Calculated properties

According to rev-vdW-DF2, HCO adsorbed on O-precovered Mo(110) with 10.7 O atoms per nm² (surface cell area 1.12 nm²) (remark: the layer has a lower arrangement that the search missed) has a net atoms-in-molecules (AIM) charge of the adsorbate of -0.97 e, an adsorbate-induced work function change of 0.01 eV and a highest harmonic vibrational frequency of the adsorbate of 2959 1/cm.

At the rev-vdW-DF2 level, H adatom on the Rh(111) surface with an initial I areal density of 6.0 nm⁻² (surface cell area 1.01 nm²) shows a net atoms-in-molecules (AIM) charge of the adsorbate of -0.14 e, an adsorbate-induced work function change of 0.01 eV and a highest harmonic vibrational frequency of the adsorbate of 1165 1/cm.

According to r²SCAN+rVV10, Cr(CO)6 on an otherwise clean Ir(111) surface (0.98 intact molecules per nm²) (remark: at best metastable, as a reacted form is lower in r2SCAN+rVV10) has a net QTAIM charge of the adsorbate of -0.05 e and a work function shift upon adsorption of -0.33 eV.

According to rev-vdW-DF2, CH2CNC adsorbed on the Ru (10-15) facet has a net atoms-in-molecules (AIM) charge of the adsorbate of -0.91 e, a work function shift on adsorption at 1 adsorbate per 1.35 nm² of 0.03 eV and a highest harmonic vibrational frequency of the adsorbate of 3120 1/cm.